DFT results

DFT-PBEsol run on YbHCl (P4/nmm, No. 129) finished: G_VRH = 34.87 GPa, Young's modulus (Voigt–Reuss–Hill average) = 85.79 GPa, c11 = 108.1 GPa, c12 = 31.59 GPa, c13 = 38.17 GPa, c33 = 60.47 GPa
PET-OMAD-S (machine-learned potential) run on InNbTa (I4mm, No. 107) finished: G_VRH = 50.77 GPa, Young's modulus (Voigt–Reuss–Hill average) = 136.1 GPa, c11 = 188.3 GPa, c12 = 162.4 GPa, c13 = 97.17 GPa, c33 = 194.4 GPa
MACE-MPA-0 (machine-learned potential) run on Ni2VTiSi4 (I4/mmm, No. 139) finished: G_VRH = 64.47 GPa, Young's modulus (Voigt–Reuss–Hill average) = 172.4 GPa, c11 = 304.6 GPa, c12 = 83.45 GPa, c13 = 144.7 GPa, c33 = 235.8 GPa
SevenNet-0 (machine-learned potential) run on Pt6Fe (Immm, No. 71) (remark: doubtful: it relaxed to a cell whose proportions differ from the given one's by over 8%) finished: G_VRH = 38.33 GPa, Young's modulus (Voigt–Reuss–Hill average) = 108.8 GPa, highest zone-center phonon frequency of the computed cell = 167.4 1/cm, Voigt-Reuss-Hill Poisson ratio ν_VRH = 0.418, aggregate compressional wave velocity VP = 3.752 km s⁻¹, polycrystalline shear wave velocity = 1.405 km s⁻¹
PET-OMat-S (machine-learned potential) run on CuNi3Ti2 (P-3m1, No. 164) finished: G_VRH = 40.88 GPa, Young's modulus (Voigt–Reuss–Hill average) = 113.3 GPa, c11 = 243.0 GPa, c12 = 147.1 GPa, c13 = 107.4 GPa, c33 = 273.3 GPa
DFT-r2SCAN run on Bi2Ni2HfMg (I-42d, No. 122) finished: G_VRH = 57.24 GPa, Young's modulus (Voigt–Reuss–Hill average) = 144.0 GPa, c11 = 182.8 GPa, c12 = 59.23 GPa, c13 = 56.39 GPa
SevenNet-l3i5 (machine-learned potential) run on PdNi3PtZr (R3m, No. 160) finished: G_VRH = 53.06 GPa, Young's modulus (Voigt–Reuss–Hill average) = 144.1 GPa, highest zone-center phonon frequency of the computed cell = 338.4 1/cm, Voigt-Reuss-Hill Poisson ratio ν_VRH = 0.357, aggregate compressional wave velocity VP = 4.623 km s⁻¹, polycrystalline shear wave velocity = 2.178 km s⁻¹
DFT-PBEsol run on ordered Ga2Se1.5S0.5Te (Cm, No. 8) finished: G_VRH = 17.12 GPa, Young's modulus (Voigt–Reuss–Hill average) = 41.69 GPa, highest zone-center phonon frequency of the computed cell = 338.2 1/cm, ΔH_mix relative to Ga2Se2Te (I41md) and Ga2S2Te (I41md) = 0.214 meV per atom, Voigt-Reuss-Hill Poisson ratio ν_VRH = 0.218, aggregate compressional wave velocity VP = 3.120 km s⁻¹
rigid-ion Morse (force field) run on NiGeO3 (R-3, No. 148) finished: G_VRH = 97.33 GPa, Young's modulus (Voigt–Reuss–Hill average) = 251.2 GPa, c11 = 394.7 GPa, c12 = 153.1 GPa, c13 = 98.47 GPa, c33 = 328.1 GPa
SevenNet-l3i5 (machine-learned potential) run on Ni5Pt4 (C2/m, No. 12) finished: G_VRH = 67.80 GPa, Young's modulus (Voigt–Reuss–Hill average) = 184.6 GPa, Voigt-Reuss-Hill Poisson ratio ν_VRH = 0.362, aggregate compressional wave velocity VP = 4.563 km s⁻¹, polycrystalline shear wave velocity = 2.125 km s⁻¹, Debye characteristic temperature from elastic data = 301.5 K
DFT-PBEsol run on Al5InP2Sb4 (Cm, No. 8) finished: G_VRH = 30.75 GPa, Young's modulus (Voigt–Reuss–Hill average) = 78.60 GPa, Voigt-Reuss-Hill Poisson ratio ν_VRH = 0.278, estimated Vickers hardness (empirical correlation) = 4.643 GPa
DFT (LDA) run on AuK4Br2Cl (P2/m, No. 10) finished: G_VRH = 8.79 GPa, Young's modulus (Voigt–Reuss–Hill average) = 23.16 GPa, Voigt-Reuss-Hill Poisson ratio ν_VRH = 0.317, aggregate compressional wave velocity VP = 3.015 km s⁻¹, polycrystalline shear wave velocity = 1.560 km s⁻¹, Debye characteristic temperature from elastic data = 164.6 K
SevenNet-0+D3(BJ) (machine-learned potential) run on Al2SrO4 (C2, No. 5) finished: G_VRH = 42.01 GPa, Young's modulus (Voigt–Reuss–Hill average) = 106.6 GPa, Voigt-Reuss-Hill Poisson ratio ν_VRH = 0.269, aggregate compressional wave velocity VP = 6.143 km s⁻¹, polycrystalline shear wave velocity = 3.455 km s⁻¹, Debye characteristic temperature from elastic data = 476.5 K
PET-MAD-S 1.6 (machine-learned potential) run on BeZnTeS (Cm) finished: G_VRH = 37.72 GPa, Young's modulus (Voigt–Reuss–Hill average) = 94.46 GPa, highest zone-center phonon frequency of the computed cell = 518.9 1/cm, ΔH_mix relative to BeZnTe2 (R3m) and BeZnS2 (R3m) = 69.60 meV per atom, Voigt-Reuss-Hill Poisson ratio ν_VRH = 0.252, aggregate compressional wave velocity VP = 4.955 km s⁻¹
N12 run on In3AgSb2Te2 (P-4m2, No. 115) finished: G_VRH = 17.71 GPa, Young's modulus (Voigt–Reuss–Hill average) = 46.25 GPa, c11 = 68.21 GPa, c12 = 19.62 GPa, c13 = 31.81 GPa
MACE-MPA-0 (machine-learned potential) run on RhKCs2Cl6 (Fm-3m, No. 225) finished: G_VRH = 8.44 GPa, Young's modulus (Voigt–Reuss–Hill average) = 21.42 GPa, c11 = 33.32 GPa, c12 = 6.47 GPa, c44 = 6.13 GPa, Voigt-Reuss-Hill Poisson ratio ν_VRH = 0.269